DFT results

According to transition-state theory on rev-vdW-DF2//r2SCAN+rVV10, the reaction O-H* + ZnEt2 → O-ZnEt* + C2H6 (ZnEt2 = diethylzinc) at a full inhibitor layer of butanethiol (bound by BuSH + OH* → C4H9S* + H2O; 3.3 per nm²), less one molecule per cell, on amorphous HfO2 with 6.7 OH/nm² (supercell area 1.19 nm², p_gas = 10 Pa) (remark: not checked against measurements; one patch of a glass that a learned potential made; with estimated vibrations) has a Arrhenius activation energy of the reaction from the adsorbed state (250 °C) of 0.45 eV, a log10 of the rate constant of the reaction from the adsorbed state in s⁻¹ (250 °C) of 7.8, a log10 of the reverse rate constant in s⁻¹ (250 °C) of -3.6, a Arrhenius activation energy of desorption of the gaseous product (250 °C) of 0.22 eV, a log10 of the rate constant of desorption of the gaseous product in s⁻¹ (250 °C) of 12.4 and a log10 of the reaction probability per collision (250 °C) of -5.0.

According to transition-state theory on optB88-vdW//r2SCAN+rVV10, tricarbonyl(cycloheptatriene)molybdenum adsorbed on a full inhibitor layer of aniline (bound by aniline → C6H6N* + ½ H2; 4.5 per nm²) on bare TiN(100) slab (supercell area 1.78 nm², p_gas = 10 Pa) (remark: not checked against measurements; with estimated vibrations) has a log10 of the equilibrium fractional coverage by the intact molecule, ignoring reactions (250 °C) of -8.7.